Simulation summary

Crystal & Case & Theory & Mean distance to the nearest neighbour [Å] & Height between the outermost atoms [Å] & Mean spacing of the layers [Å] \\
\hline
epsilon-GaSe & two-dimensional (2D) nanosheet, 4-layer & PBE+D3(BJ) & 2.461 & 28.62 & 7.936 \\